Calculated properties

crystal; symmetry; method; result
Ag1 Co2 Y1; P4/mmm; hybrid DFT (HSE06); theoretical electronic band gap 0.00 eV
In1 Ni1 Se2; P-6m2; DFT (LDA); cell volume per atom 20.5 Å^3/atom